{"compound": "InSb₂S₄Cl", "space_group": "C2/m", "system": "Ho_Sb center, 4i site at (0.2, 0, 0.1), under the growth conditions most favorable for the defect", "method": "r2SCAN+rVV10 with HSE06 band edges", "remark": "further charges may be stable", "ΔHf (EF = E_VBM + Eg/2) [eV]": 0.85}